Calculated properties

| crystal | space group | observed | theory | modulus of elasticity in shear [GPa] | Young's modulus (Y) [GPa] |
|---|---|---|---|---|---|
| AuPdTi6 | No. 123 | - | DFT-r2SCAN | 53 | 141 |
| PbO | No. 72 | - | DFT-r2SCAN | 11 | 27 |
| Zr3AsN3 | No. 193 | - | DFT-r2SCAN | 58 | 154 |
| Ta2V4O13 | C2/m | - | DFT-r2SCAN | 64 | 169 |
| Al2MgCaLi2N4 | No. 2 | - | DFT-r2SCAN | 89 | 211 |
| Ir2CsAs2 | No. 139 | - | DFT-r2SCAN | 41 | 99 |
| TcHg10CaTe4S8 | No. 1 | - | r2SCAN+rVV10 | 11 | 31 |
| Ta2HfC3 | No. 71 | - | DFT-r2SCAN | 225 | 542 |
| BiAu3Pt2Pd4 | No. 139 | - | r2SCAN+rVV10 | 36 | 100 |
| Cd14GeSe16 | I-42m | - | r2SCAN+rVV10 | 14 | 37 |
| NiTe2 | No. 58 | - | DFT-r2SCAN | 29 | 78 |
| VBaF7 | No. 205 | - | DFT-r2SCAN | 24 | 63 |
| GeV2F12 | No. 4 | - | r2SCAN+U+rVV10 | 19 | 46 |
| Sn7HfMg8Ag8K8O32 | No. 1 | - | r2SCAN+rVV10 | 41 | 110 |
| In7Pd22V3 | No. 65 | - | DFT-r2SCAN | 51 | 139 |
| L12 TiAl3 | Pm-3m | TiAl3 (D0_22, I4/mmm): Young's modulus = 215.7 GPa; TiAl3 (tI8, I4/mmm): shear modulus = 93 GPa (polycrystal, average of single-crystal constants) | DFT-r2SCAN | 79 | 194 |
| Al3La4BaSi7 | No. 187 | - | DFT-PBEsol | 44 | 111 |
| Pd3Na | No. 221 | - | DFT-r2SCAN | 37 | 101 |
| Au2Ta3C2 | No. 166 | - | DFT-r2SCAN | 93 | 246 |
| PtNiBa2O6 | No. 11 | - | DFT-r2SCAN | 36 | 95 |
| Co3La4Si3 | No. 38 | - | DFT-r2SCAN | 28 | 70 |
| Th5La2Na2 | No. 164 | - | r2SCAN+rVV10 | 15 | 39 |
| Li2KSbTe4 | No. 121 | - | r2SCAN+rVV10 | 9 | 24 |
| In4As3S | No. 121 | - | r2SCAN+rVV10 | 12 | 34 |
| Ta9S5 | Aem2 | - | DFT-r2SCAN | 76 | 194 |
| HgAgF3 | No. 161 | - | DFT-r2SCAN | 14 | 39 |
| LiSr5Ag5MnAs6O24 | No. 1 | - | DFT-r2SCAN | 29 | 77 |
| CuMg7Zn8Be15AlTe32 | P-42m | - | DFT-r2SCAN | 27 | 68 |
| PtNiO3 | No. 161 | - | r2SCAN+U | 97 | 254 |
| Al2Ag2SeS3 | No. 5 | - | r2SCAN+rVV10 | 17 | 48 |
| Cu2AgO4 | No. 4 | - | DFT-r2SCAN | 46 | 119 |
| Fe8AuAl | R3m | - | DFT-r2SCAN | 56 | 151 |